Within ωB97M-V/SMD//B3LYP-D4 with no outer waters, aqueous H2S2O3 (singlet, protonated at S and sulfuryl O; ligand, in any protonation state: thiosulfate) is found to have an ε_HOMO of -10.627 eV, a lowest unoccupied MO energy (orbital may be spatially diffuse) of 0.375 eV, a ΔE_solv (continuum model) of -46.6 kJ/mol and a total dipole μ_tot of 5.45 D. Within HISS, Sn on Ge's site next to interstitial H in diamond-cubic Ge [Fd-3m] (net spin 0 μB at charge +1 and 1 μB at charge 0, in a metastable form at charge 0) (remark: one charge is never the lowest (negative U); the pair isn't bound at some charges; this method missed its lab check) is found to have a transition level ε(1+/0) measured from the VBM of 0.92 eV and a transition level ε(1+/0) measured down from the CBM of 0.14 eV. the reaction CH2CHCHC* → CHCHCHC* + H* on Si-terminated CoSi2(111) was studied in optB88-vdW//rev-vdW-DF2 (remark: the same calculation in rev-vdW-DF2 missed its lab check), where its ETS − EIS, with the adsorbed reactant as initial state equals 0.61 eV. Within PBEsol, Sc-alloyed layered hexagonal AlN (buckling fixed at zero) with an overall Sc cation fraction of 41.7% and doped and undoped layers alternating along the c axis (fully relaxed Al28Sc20N48 supercell) (remark: the same calculation in HSE06 missed its lab check) is found to have a theoretical E_gap (counting any defect levels) of 1.84 eV. Within HSE06, Be at the Ga position (BeGa) in indium gallium zinc oxide (ZnInGaO4) [R3m] (remark: the carriers may be the host's own; a charge may not be stable; the host's gap may be too narrow; not checked against measurements) is found to have a transition level ε(1+/0) measured from the VBM of 0.79 eV and a transition level ε(1+/0) measured down from the CBM of 2.25 eV. Within binary-encounter-Bethe (BEB) theory on Hartree-Fock orbitals with an ωB97M-V threshold, gaseous MgCl(NHMe) (name: chloro(methylamido)magnesium) (remark: not checked against measurements) is found to have a total cross section for ionization by electron impact at 70 eV of 11.3 Å², a total cross section for ionization by electron impact at 100 eV of 10.8 Å², a total cross section for ionization by electron impact at 200 eV of 8.33 Å², a total cross section for ionization by electron impact at 500 eV of 4.77 Å² and a total cross section for ionization by electron impact at 1000 eV of 2.86 Å². The reaction HfCl4 → HfCl3* + Cl* at a full inhibitor layer of 3-hexyne (bound by hexyne + H* → C6H11*; 2.5 per nm²) on a-HfO2 with a surface OH coverage of 6.7 per nm² (in-plane cell area 1.19 nm², pressure of the gas 10 Pa) was studied in transition-state theory on ωB97M-V//r2SCAN+rVV10 (remark: not checked against measurements; a lower path may exist; from a constrained structure, not a true saddle; includes a rearrangement of the surface; one patch of a glass that a learned potential made; the product can fall back, so it assumes a further step that takes 1 s; the top may be a constrained point on the way into the layer; with estimated vibrations), where its base-10 logarithm of the per-site net rate in s⁻¹ at 150 °C, assuming no competing reactions equals -10.8, its base-10 logarithm of the per-site net rate in s⁻¹ at 250 °C, assuming no competing reactions equals -6.5 and its base-10 logarithm of the per-site net rate in s⁻¹ at 350 °C, assuming no competing reactions equals -5.0. Within RPBE//rev-vdW-DF2, the reaction CH2N* → HCN* + H* on Al-terminated Al3Ta(110) is found to have an ETS − EIS, with the adsorbed reactant as initial state of 1.58 eV.